Relaxed structures from a DFT study of N on Si's site near the interface of pseudomorphic Si0.75Ge0.25 on Si(001)

They can include metastable forms and reference structures, such as a clean host or a free molecule. Learned potentials proposed many of the starting structures, and made any amorphous part.

A periodic cell (Ge60NSi419, charge -1), relaxed in HSE06:
480
Lattice="12.174 12.174 0 -12.174 12.174 0 0 0 32.9198" pbc="T T T"
Si -0.608 1.854 0.69
Ge -1.829 5.474 0.712
Si 1.831 6.682 0.704
Si -6.705 7.927 0.703
Si 5.469 7.925 0.702
Ge -3.054 9.134 0.712
Ge 9.12 9.133 0.709
Ge 0.631 10.306 0.686
Si -7.903 11.566 0.713
Si 4.271 11.564 0.712
Si -4.259 12.772 0.683
Si 7.916 12.772 0.683
Si -0.609 14.026 0.686
Si -9.135 15.205 0.708
Si 3.039 15.204 0.707
Si -5.494 16.461 0.684
Si 6.681 16.461 0.686
Ge -1.831 17.647 0.709
Si 1.83 18.857 0.705
Ge 0.631 22.481 0.688
Ge 0.013 0.026 2.088
Si -1.204 3.633 2.106
Si 2.406 4.85 2.059
Si -6.067 6.112 2.053
Si 6.107 6.11 2.051
Si -2.422 7.311 2.12
Si 1.232 8.478 2.107
Si -7.317 9.74 2.087
Si 4.857 9.739 2.086
Si -3.704 10.981 2.087
Si 8.47 10.979 2.086
Ge 0.013 12.199 2.086
Si -8.515 13.39 2.08
Si 3.66 13.389 2.078
Ge -4.863 14.618 2.081
Ge 7.31 14.618 2.082
Si -1.204 15.805 2.102
Si 2.406 17.023 2.057
Si -2.422 19.483 2.119
Si 1.232 20.652 2.108
Ge 4.248 5.501 3.439
Si -4.264 6.718 3.439
Ge 4.247 17.676 3.438
Si -4.264 18.888 3.437
Si -3.012 3.034 3.48
Si 0.601 4.281 3.462
Si -0.593 7.899 3.479
Si -9.135 9.141 3.467
Si 3.039 9.142 3.467
Si -5.506 10.358 3.464
Si 6.668 10.359 3.462
Ge -1.87 11.574 3.501
Ge 10.303 11.574 3.501
Si -10.311 12.79 3.471
Si 1.864 12.789 3.468
Si -6.705 13.974 3.464
Si 5.467 13.975 3.463
Si -3.01 15.207 3.479
Si 0.601 16.454 3.459
Si -0.593 20.071 3.478
Si 3.61 7.326 4.842
Si -4.879 8.525 4.795
Si 7.295 8.523 4.789
Si -1.201 9.715 4.835
Si -9.708 10.981 4.828
Si 2.466 10.982 4.828
Si -6.086 12.183 4.845
Si 6.085 12.184 4.843
Si 3.608 19.5 4.844
Si -1.201 21.887 4.832
Ge 1.205 2.442 4.877
Ge -3.645 4.886 4.858
Si 0.002 6.084 4.861
Si -2.456 13.425 4.902
Si 9.715 13.426 4.901
Ge 1.205 14.615 4.872
Ge -7.306 15.805 4.882
Ge 4.865 15.806 4.88
Ge -3.641 17.058 4.858
Si 0.003 18.256 4.859
Si 1.82 6.693 6.228
Ge -6.698 7.894 6.211
Ge 5.479 7.894 6.208
Ge -3.041 9.093 6.215
Ge 0.618 10.381 6.232
Si -7.915 11.626 6.207
Si 4.257 11.63 6.208
Si -4.29 12.825 6.233
Si 7.88 12.827 6.232
Si 1.819 18.866 6.23
Ge -3.041 21.261 6.209
Ge 0.617 22.552 6.229
Si -0.649 1.838 6.283
Si 3.027 3.059 6.293
Si -1.795 5.477 6.259
Si -0.644 14.011 6.282
Si 3.022 15.236 6.291
Si -5.467 16.434 6.272
Si 6.701 16.438 6.27
Si -1.791 17.647 6.26
Si 2.426 4.891 7.628
Si -2.459 7.258 7.631
Si 1.205 8.509 7.589
Ge -7.296 9.797 7.609
Ge 4.88 9.798 7.606
Ge -3.634 10.992 7.633
Ge 8.537 10.987 7.621
Si -8.52 13.409 7.628
Si 3.647 13.415 7.628
Si -4.871 14.623 7.633
Si 7.293 14.628 7.63
Si 2.423 17.064 7.633
Si -6.092 18.238 7.63
Si 6.072 18.236 7.636
Si -2.453 19.43 7.629
Si 1.205 20.682 7.591
Si -0.005 0.041 7.652
Si -1.229 3.667 7.652
Si -0.002 12.217 7.658
Si -1.217 15.836 7.652
Si 0.608 4.284 9.005
Si 4.261 5.462 8.991
Si -4.281 6.662 8.989
Ge -0.625 7.932 9.012
Ge 3.002 9.159 9.009
Si -5.468 10.368 9.018
Si 6.708 10.368 9.012
Si -1.796 11.601 9.049
Si 10.372 11.59 9.035
Si -10.344 12.818 8.999
Si 1.829 12.826 9.008
Si -6.7 14.04 8.991
Si 5.461 14.052 8.99
Si -3.05 15.219 9.013
Si 9.106 15.227 9.012
Si 0.61 16.457 9.017
Si 4.252 17.634 9.002
Si -4.271 18.832 8.988
Ge -0.623 20.103 9.017
Ge 3 21.332 9.013
Si 1.25 2.474 10.36
Si -3.716 4.864 10.381
Si 0.019 6.091 10.394
Ge 3.657 7.283 10.417
Ge -4.873 8.513 10.398
Ge 7.318 8.515 10.39
Si -1.227 9.778 10.426
Si -9.805 11.002 10.387
Si 2.371 11.003 10.386
Ge -6.063 12.213 10.395
Ge 6.103 12.221 10.377
Si -2.435 13.417 10.401
Si 9.721 13.407 10.371
Si 1.251 14.651 10.383
Si -7.306 15.84 10.382
Si 4.851 15.84 10.402
Si -3.686 17.031 10.374
Si 0.025 18.266 10.404
Ge 3.648 19.456 10.427
Si -1.223 21.953 10.426
Ge -0.59 1.817 11.742
Ge -1.866 5.525 11.744
Si 3.046 3.082 11.753
Si 1.803 6.692 11.801
Si -6.695 7.892 11.824
Si 5.498 7.885 11.807
Si -3.045 9.176 11.793
Si 9.136 9.181 11.797
Si 0.602 10.362 11.783
Ge -7.963 11.593 11.784
Ge 4.216 11.594 11.777
Si -4.225 12.818 11.803
Si 7.933 12.829 11.784
Ge -0.578 14.019 11.794
Si 3.034 15.258 11.792
Si -5.489 16.442 11.765
Si 6.65 16.467 11.793
Ge -1.855 17.707 11.762
Si 1.799 18.869 11.821
Si 0.604 22.531 11.788
Si 1.233 8.542 13.136
Si 8.514 11.005 13.145
Si -8.571 13.45 13.143
Si -4.854 14.641 13.143
Si 7.307 14.652 13.133
Ge -1.225 3.675 13.182
Si 2.446 4.884 13.152
Si -2.493 7.351 13.153
Ge -7.326 9.721 13.219
Ge 4.881 9.725 13.199
Si -3.655 10.984 13.168
Si 0.005 12.153 13.18
Si 3.603 13.432 13.163
Ge -1.196 15.895 13.248
Si 2.437 17.07 13.193
Si -6.077 18.248 13.17
Si 6.037 18.269 13.222
Si -2.465 19.538 13.17
Si 1.231 20.717 13.156
Si 0.003 24.337 13.161
Si -3.095 3.094 14.542
Si 0.646 4.277 14.523
Si 4.263 5.488 14.534
Si -4.287 6.718 14.542
Ge -0.631 7.96 14.52
Si -1.829 11.567 14.53
Si 10.335 11.587 14.498
Si -10.349 12.779 14.505
Si 1.821 12.768 14.534
Ge -6.706 14.011 14.537
Ge 5.468 14.026 14.541
Si -4.265 18.892 14.538
Si 3.017 9.117 14.565
Si -5.457 10.37 14.563
Si 6.739 10.373 14.562
Si -3.083 15.262 14.557
Si 0.669 16.527 14.628
Si 4.188 17.716 14.631
Ge -0.626 20.173 14.562
Si 2.984 21.32 14.61
Ge 1.224 2.437 15.912
Si -3.673 4.905 15.915
Ge 0.018 6.086 15.934
Si 3.669 7.305 15.916
Si -4.879 8.534 15.914
Si 7.342 8.541 15.919
Si -1.242 9.783 15.936
Si -9.837 10.988 15.912
Si 2.426 10.955 15.913
Si -6.124 12.147 15.941
Si 6.084 12.166 15.933
Ge -2.471 13.4 15.927
Ge 9.714 13.418 15.902
Ge 1.224 14.612 15.942
Si -7.301 15.866 15.932
Si 4.856 15.875 15.944
Si -3.657 17.079 15.919
Si -1.189 22.045 15.929
Ge 0.07 18.378 16.079
Si 3.541 19.542 16.06
Si -0.626 1.862 17.306
Si -1.857 5.487 17.297
Si 1.873 6.703 17.31
Si -6.704 7.918 17.277
Si 5.507 7.926 17.266
Si -3.065 9.138 17.285
Si 0.6 10.358 17.283
Si -7.982 11.531 17.256
Si 4.253 11.558 17.279
Si -4.321 12.765 17.309
Si 7.89 12.768 17.307
Si -0.626 14.001 17.329
Si -9.098 15.224 17.3
Si 3.072 15.231 17.323
Si -5.469 16.457 17.283
Si 6.693 16.451 17.29
Si -1.839 17.645 17.304
Si -2.985 21.321 17.261
Si 0.618 22.468 17.326
Si 1.803 19.046 17.679
Si -2.445 7.317 18.646
Si 1.225 8.53 18.645
Si -7.487 9.667 18.63
Si 4.88 9.736 18.639
Si 8.541 10.942 18.646
Si 12.173 12.172 18.556
Si -8.528 13.368 18.636
Si -4.883 14.615 18.646
Si 7.302 14.61 18.645
Si -6.01 18.296 18.644
Si -2.243 19.534 18.63
Si -1.224 3.679 18.651
Si 2.474 4.873 18.66
Si -3.739 10.927 18.659
Si -0.028 12.159 18.662
Si 3.655 13.38 18.656
Si -1.219 15.828 18.675
Si 2.446 17.03 18.703
Si 6.075 18.265 18.654
N 1.434 20.092 19.114
Si -0.218 20.039 19.875
Si 2.778 21.036 19.889
Si 0.626 4.258 20
Si 4.319 5.489 20.003
Si -4.267 6.69 20.007
Si -0.605 7.905 19.999
Si 3.056 9.125 20.004
Si -5.605 10.294 19.992
Si 6.714 10.332 19.999
Si -1.877 11.537 20.004
Si 10.397 11.553 19.968
Si -10.38 12.749 19.963
Si 1.819 12.759 20.01
Si -6.707 13.985 19.999
Si 5.488 13.977 20.015
Si -3.05 15.204 20.012
Si 9.136 15.205 20.007
Si 0.621 16.395 20.041
Si 4.28 17.612 20.046
Si -4.133 18.907 19.984
Si -9.808 10.835 21.235
Si -1.082 21.853 21.234
Si 1.223 2.407 21.341
Si 9.758 13.362 21.346
Si -3.65 4.857 21.363
Si 0.011 6.079 21.361
Si 3.674 7.299 21.362
Si -4.894 8.509 21.363
Si 7.343 8.51 21.353
Si -1.225 9.725 21.363
Si 2.444 10.941 21.368
Si -6.112 12.146 21.35
Si 6.105 12.151 21.364
Si -2.451 13.37 21.366
Si 1.218 14.569 21.384
Si -7.295 15.817 21.358
Si 4.888 15.789 21.388
Si -3.634 17.047 21.355
Si 0.034 18.237 21.373
Si 3.648 19.436 21.381
Si -7.968 11.485 22.636
Si -2.947 21.268 22.636
Si -0.601 1.815 22.711
Si -1.819 5.468 22.718
Si 1.841 6.685 22.718
Si -6.702 7.888 22.73
Si 5.508 7.902 22.713
Si -3.056 9.118 22.717
Si 0.608 10.333 22.72
Si 4.274 11.55 22.723
Si -4.28 12.754 22.715
Si 7.938 12.759 22.715
Si -0.617 13.97 22.73
Si -9.132 15.2 22.704
Si 3.048 15.192 22.736
Si -5.466 16.428 22.711
Si 6.712 16.409 22.737
Si -1.808 17.638 22.716
Si 0.615 22.507 22.714
Si 1.842 18.823 22.753
Si 8.579 10.915 24.033
Si -8.539 13.336 24.024
Si -1.211 3.639 24.076
Si 2.44 4.851 24.073
Si -2.437 7.292 24.077
Si 1.225 8.508 24.079
Si -7.315 9.722 24.066
Si 4.89 9.722 24.075
Si -3.656 10.941 24.083
Si 0 12.152 24.09
Si 3.662 13.369 24.09
Si -4.87 14.591 24.067
Si 7.325 14.579 24.085
Si -1.211 15.807 24.08
Si 2.443 17.008 24.11
Si -6.078 18.247 24.077
Si 6.088 18.236 24.088
Si -2.415 19.466 24.064
Si 1.224 20.675 24.076
Si 0.007 24.335 24.071
Si 0.614 4.25 25.438
Si 4.266 5.462 25.431
Si -4.258 6.678 25.443
Si -0.607 7.901 25.437
Si 3.057 9.118 25.433
Si -5.489 10.334 25.432
Si 6.737 10.323 25.409
Si -1.829 11.548 25.447
Si 10.362 11.549 25.435
Si -10.344 12.769 25.429
Si 1.83 12.766 25.446
Si -6.711 13.964 25.401
Si 5.493 13.979 25.442
Si -3.043 15.198 25.434
Si 9.143 15.2 25.445
Si -4.246 18.859 25.428
Si -0.6 20.072 25.439
Si 3.044 21.289 25.439
Si 0.608 16.41 25.454
Si 4.27 17.628 25.456
Si 1.224 2.423 26.795
Si -3.649 4.851 26.803
Si 0.002 6.076 26.8
Si 3.657 7.289 26.792
Si -4.871 8.509 26.795
Si 7.318 8.506 26.792
Si -1.215 9.724 26.804
Si -9.735 10.946 26.795
Si 2.445 10.94 26.799
Si 6.111 12.146 26.785
Si -6.091 12.162 26.791
Si -2.433 13.379 26.804
Si 9.75 13.374 26.803
Si 1.221 14.589 26.812
Si -7.307 15.796 26.775
Si 4.882 15.802 26.808
Si -3.649 17.028 26.791
Si 0.002 18.246 26.804
Si 3.655 19.464 26.8
Si -1.208 21.899 26.799
Si 5.486 7.899 28.147
Si -5.483 16.413 28.144
Si -0.599 1.816 28.162
Si -1.824 5.464 28.162
Si 1.831 6.689 28.157
Si -6.693 7.899 28.158
Si -3.046 9.121 28.161
Si 0.616 10.336 28.159
Si 4.277 11.55 28.152
Si -7.914 11.558 28.16
Si -4.267 12.772 28.156
Si 7.919 12.769 28.16
Si -0.607 13.988 28.17
Si -9.125 15.208 28.155
Si 3.052 15.204 28.166
Si 6.701 16.418 28.169
Si -1.828 17.635 28.16
Si 1.83 18.859 28.162
Si -3.037 21.295 28.16
Si 0.616 22.513 28.16
Si -1.212 3.642 29.529
Si 2.441 4.863 29.516
Si -2.44 7.291 29.517
Si 1.225 8.514 29.521
Si -7.299 9.727 29.514
Si 4.879 9.722 29.511
Si 8.527 10.948 29.524
Si -3.653 10.951 29.521
Si -12.163 12.165 29.522
Si 0.009 12.162 29.523
Si -8.519 13.386 29.524
Si 3.664 13.378 29.522
Si -4.874 14.597 29.52
Si 7.307 14.592 29.528
Si -1.216 15.817 29.531
Si 2.442 17.035 29.522
Si -6.094 18.242 29.508
Si 6.082 18.248 29.522
Si -2.438 19.463 29.516
Si 1.225 20.689 29.522
Si 0.62 4.258 30.883
Si 4.259 5.474 30.887
Si -4.27 6.69 30.879
Si -0.609 7.901 30.87
Si -9.118 9.12 30.883
Si 3.059 9.118 30.88
Si -5.482 10.345 30.881
Si 6.695 10.342 30.88
Si -1.822 11.565 30.878
Si 10.356 11.567 30.88
Si -10.342 12.778 30.888
Si 1.835 12.774 30.884
Si -6.698 13.996 30.893
Si 5.479 13.993 30.896
Si -3.05 15.206 30.884
Si 9.13 15.205 30.887
Si 0.619 16.431 30.885
Si 4.258 17.647 30.894
Si -4.273 18.86 30.87
Si -0.609 20.074 30.87
Si 1.223 2.433 32.25
Si -3.677 4.86 32.232
Si 0.022 6.092 32.239
Si -4.899 8.511 32.236
Si 7.275 8.506 32.233
Si -1.22 9.729 32.214
Si -9.696 10.956 32.235
Si 2.479 10.954 32.233
Si 1.224 14.604 32.246
Si -3.68 17.034 32.23
Si 0.022 18.266 32.239
Si -1.219 21.903 32.214
Si 3.652 7.298 32.259
Si -6.087 12.168 32.253
Si 6.09 12.164 32.253
Si -2.43 13.387 32.252
Si 9.747 13.386 32.255
Si -7.316 15.824 32.257
Si 4.859 15.822 32.259
Si 3.652 19.474 32.262
